Calculations on a (110) slab of intermetallic DyNi₄In₆ (#121) with r²SCAN yield a non-dissociative H₂O adsorption energy with the r2SCAN functional of -1.01 eV.
With r²SCAN, we obtain for a (112̄0) slab of NiAs-type platinum monobismuthide (#194) a non-dissociative H₂O adsorption energy with the r2SCAN functional of -0.27 eV.
With r²SCAN, we obtain for a (100) slab of cubic zirconium nitride a non-dissociative H₂O adsorption energy with the r2SCAN functional of -0.66 eV.
Calculations on the (001) surface of Ta4WGeB2 (I4/mcm) with r²SCAN yield a non-dissociative H₂O adsorption energy with the r2SCAN functional of -0.98 eV.
Calculations on a (111) slab of palladium (Pd) (#225) with r²SCAN yield a non-dissociative H₂O adsorption energy with the r2SCAN functional of -0.37 eV.
With r²SCAN, we obtain for a (100) slab of copper titanium vanadium selenide Cu₆TiVSe₈ (#216) a non-dissociative H₂O adsorption energy with the r2SCAN functional of -0.95 eV.
With r²SCAN, we obtain for the (010) surface of Nb2WMo2 (Cmcm) a non-dissociative H₂O adsorption energy with the r2SCAN functional of -0.65 eV.
With r²SCAN, we obtain for a (001) slab of iron rhodium antimonide FeRhSb₄ (#2) a non-dissociative H₂O adsorption energy with the r2SCAN functional of -0.46 eV.
Calculations on the (10-10) surface of LuNi5 (P6/mmm) with r²SCAN yield a non-dissociative H₂O adsorption energy with the r2SCAN functional of -0.89 eV.
With r²SCAN, we obtain for a (001) slab of intermetallic HfNbNi₆ (#25) a non-dissociative H₂O adsorption energy with the r2SCAN functional of -0.52 eV.
Calculations on the (010) surface of NbPt3 (Pmmn) with r²SCAN yield a non-dissociative H₂O adsorption energy with the r2SCAN functional of -1.03 eV.
Calculations on a (001) slab of copper nickel oxide Cu₂NiO₃ (#59) with r²SCAN yield a non-dissociative H₂O adsorption energy with the r2SCAN functional of -0.75 eV.